We ran DFT-HSE06 on RbNaCdSe2 (rubidium sodium cadmium selenide) in No. 62 and found that its calculated direct band gap is 2.26 eV.